We ran HSE06 on a (100) slab of tetragonal LaZnPO (P4/nmm) (8.0 Å film) and found that its valence band maximum below the vacuum level is 4.18 eV.
We ran r2SCAN on a (100) slab of orthorhombic BaNiO2 (Cmcm) (11.3 Å film) and found that its valence band maximum below the vacuum level is 2.88 eV.
We ran HSE06 on a (010) slab of monoclinic Sr6SeTe5 (C2/m) (6.9 Å film) and found that its valence band maximum below the vacuum level is 4.32 eV.
We ran HSE06 on a (11-20) slab of trigonal GaAl3As2Sb2 (P3m1) (10.4 Å film) and found that its valence band maximum below the vacuum level is 5.37 eV.